## BaNiO2 (Cmcm), interstitial Al
r2SCAN+U results
ΔM_tot of the cell on adding one Al atom: 5 μB

## Fe5Ga (Cmmm), interstitial Al
r2SCAN meta-GGA results
ΔM_tot of the cell on adding one Al atom: -0.71 μB